Simulation summary

When Ni3In2Se2 (space group R-3m) is calculated with SevenNet-0 (machine-learned potential), the atomic volume is 17.7 A^3/atom.

We ran rev-vdW-DF2 on strontium iron silver oxide (Sr2FeAgO6) (space group R-3, rhombohedral) and found that its magnetic moment per atom is 0.35 μ_B/atom.

When In4GaAs4Sb (space group I-4m2) is calculated with r²SCAN, the wavenumber of the lowest-lying optical phonon at the Brillouin zone centre (negative if imaginary) is 37.09 1/cm.

When calcium palladium copper phosphide (Ca2PdCuP2) (space group P-6m2, hexagonal) is calculated with r²SCAN, the B_0 is 84 GPa.

When lanthanum yttrium oxide (La2YO3) (space group P-3m1, trigonal) (+2.4% biaxial strain in (0001), no Poisson relaxation) is calculated with GAM, the computed energy band gap is 0.00 eV.

When MgCdSe2 (space group P-4m2) (on the lattice of MgCdS2) is calculated with GGA-PBEsol, the one-third of the trace of the high-frequency dielectric tensor is 5.921, the static refractive index n(0) averaged over directions is 2.433 and the extraordinary minus ordinary refractive index is -0.022.

When zirconium aluminum antimonide (Zr2AlSb3) (space group P-4m2, tetragonal) is calculated with GGA-PBEsol, the atomic volume is 22.0 A^3/atom.

When ZnB2O4 (space group C2/c) is calculated with GGA-PBEsol, the hole conductivity effective mass (directional harmonic mean) is 1.699 m_0, the G_VRH is 62.84 GPa, the Young's modulus (Voigt–Reuss–Hill average) is 160.8 GPa, the shear sound speed (polycrystalline) is 3.752 km s⁻¹ and the θ_D from elastic constants is 621.6 K.

We ran r²SCAN on zirconium aluminum nitride (Zr2AlN) (space group R3m, rhombohedral) (at the lattice parameters of Zr2GaN) and found that its bulk resistivity at room temperature is 25.4 micro-ohm cm.

We ran LDA+SOC on the Mn-Co-Ni-Cd compound MnCoNiCd (space group F-43m, cubic) and found that its magnetic moment per atom is 1.09 μ_B/atom.

We ran GGA-PBEsol on the Ta-Nb-Mn compound TaNbMn (space group Imma, orthorhombic) and found that its atomic volume is 15.5 A^3/atom.

When ZrIr2In (space group P4/mmm) is calculated with r²SCAN (remark: doubtful), the average electron speed at the Fermi level is 6.059 10⁵ m/s.

We ran SevenNet-0 (machine-learned potential) on AlNiP (space group P-6m2) and found that its wavenumber of the lowest-lying optical phonon at the Brillouin zone centre (negative if imaginary) is -55.66 1/cm.

When copper indium ditelluride (space group R3m, rhombohedral) is calculated with r²SCAN, the wavenumber of the lowest-lying optical phonon at the Brillouin zone centre (negative if imaginary) is 33.24 1/cm.

When the Ti-Ni-Pt-Al compound TiNiPtAl (space group F-43m, cubic) is calculated with LDA, the N(E) within ~0.2 eV of E_F is 0.849 states/eV per atom and the average electron speed at the Fermi level is 2.927 10⁵ m/s.

When Sb2O2S (space group C2/c) is calculated with r²SCAN, the wavenumber of the lowest-lying optical phonon at the Brillouin zone centre (negative if imaginary) is -86.65 1/cm, the one-third of the trace of the high-frequency dielectric tensor is 6.993 and the static refractive index n(0) averaged over directions is 2.644.